Simulation summary

[HSE] Zn2Si3O8 [#12], neutral Si_i defect, 39-atom cell: largest atomic shift in the host crystal = 1.741 angstrom
[r²SCAN] tungsten molybdenum carbide (W3MoC2) [#10], neutral H_i defect, 36-atom cell: largest atomic shift in the host crystal = 0.062 angstrom
[r²SCAN] PdNiIn4 intermetallic [#69], neutral In_i defect, 24-atom cell: largest atomic shift in the host crystal = 2.292 angstrom
[r²SCAN] Ti2Al5 intermetallic [#2], neutral N_i defect, 28-atom cell: largest atomic shift in the host crystal = 0.116 angstrom
[r²SCAN] zirconium molybdenum nitride (ZrMoN2) [#148], neutral V_Mo defect (site 2 of 2), 48-atom cell (remark: doubtful: a reported test of magnetic order or of stability may not show what is said of it): largest atomic shift in the host crystal = 0.318 angstrom
[r²SCAN] CoGeTe [#61], neutral Ge_i defect, 24-atom cell: largest atomic shift in the host crystal = 1.939 angstrom
[r²SCAN] calcium copper oxide (CaCuO2) [#123], neutral F_i defect, 32-atom cell: largest atomic shift in the host crystal = 0.360 angstrom
[r²SCAN] Hf3Rh2NiGa2Al [#8], neutral N_i defect, 27-atom cell: largest atomic shift in the host crystal = 0.297 angstrom